Calculated properties

Q: What does r2SCAN+U shifted to the HSE06 gap give for F$_{3}$Mn$_{2}$O (space group Imma, No. 74)?
A: The a-axis refractive index at 589 nm is 3.33, the refractive index for 589 nm light polarised parallel to the b-axis is 2.58 and the n$_{c}$(589 nm) is 3.98.

Task: estimate the r2SCAN shifted to the HSE06 gap result for KNO$_{2}$ (space group P2$_{1}$/c, No. 14).
Answer: n(589 nm) at 32° from c 1.37, refractive index for 589 nm light polarised parallel to the b-axis 1.51 and RI at 589 nm (vibration direction 49° from a) 1.65
In the lab, KNO2 (R-3m) shows a refractive index of 1.466 (at 589 nm, in the basal plane).

Q: What does r2SCAN+rVV10 shifted to the HSE06 gap give for C14H16N10O8S2 (space group P-1)?
A: The 589 nm refractive index along an indicatrix axis inclined at 40° to b is 1.55, the n(589 nm) at 54° from c is 1.88 and the RI at 589 nm (vibration direction 26° from a) is 2.02.

Task: estimate the r2SCAN shifted to the HSE06 gap result for CaF$_{7}$Sr$_{2}$ (space group C2/m, No. 12).
Answer: n(589 nm) at 34° from c 1.30, RI at 589 nm (vibration direction 36° from a) 1.73 and refractive index for 589 nm light polarised parallel to the b-axis 2.02